| crystal | symmetry | functional | mean interband ε″ (800–2500 nm) |
|---|---|---|---|
| HfTe | Pnma | r2SCAN meta-GGA | 22 |
| La2CuZn4Si3 | P-4m2 | r2SCAN meta-GGA | 30 |
| Ti$_{6}$C$_{4}$Bi | Cmcm | r2SCAN meta-GGA | 30 |
| Ti$_{3}$SiN$_{4}$ | Pm$\bar{3}$m | r2SCAN meta-GGA | 20 |
| CaNi$_{4}$SbP$_{2}$ | P4/mmm | r2SCAN meta-GGA | 23 |
| NbCoAl$_{2}$ | P4/mmm | r2SCAN meta-GGA | 35 |
| Ag4Te2Se | C2/m | r2SCAN meta-GGA | 7.8 |
| CoIrGaAl | P4mm | r2SCAN meta-GGA | 22 |
| BaHg$_{3}$Sb | I4mm | r2SCAN+rVV10 | 22 |
| LaTc$_{2}$Si$_{2}$B | P4/mmm | r2SCAN meta-GGA | 33 |
| ScNi$_{2}$Al | P6$_{3}$/mmc | r2SCAN meta-GGA | 21 |
| CaRuRhC$_{2}$ | I$\bar{4}$m2 | r2SCAN meta-GGA | 10 |
| Mg$_{5}$Ga$_{6}$ | Cmmm | r2SCAN meta-GGA | 24 |
| Pd$_{15}$AuIn$_{4}$ | P4/mmm | r2SCAN meta-GGA | 48 |
| Hf$_{2}$PdP$_{2}$ | P6$_{3}$/mmc | r2SCAN meta-GGA | 33 |
| Y$_{2}$Ir$_{3}$Pd$_{2}$B$_{4}$ | Fmmm | r2SCAN meta-GGA | 27 |
| LaScSb | P4/nmm | r2SCAN+rVV10 | 20 |
| TaRh$_{3}$ | R$\bar{3}$m | r2SCAN meta-GGA | 40 |
| Nb$_{4}$VSn$_{2}$ | R$\bar{3}$m | r2SCAN meta-GGA | 37 |
| Rh$_{2}$Cu$_{5}$ | C2/c | r2SCAN meta-GGA | 54 |
| Pt3AgP | C2/m | r2SCAN meta-GGA | 33 |
| Ba$_{2}$In$_{2}$Bi$_{2}$Sb | C2/m | r2SCAN+rVV10 | 18 |
| Y$_{3}$Zr$_{4}$ | P6$_{3}$/m | r2SCAN meta-GGA | 42 |
| Pd$_{12}$AuIn$_{3}$ | P4/mmm | r2SCAN meta-GGA | 52 |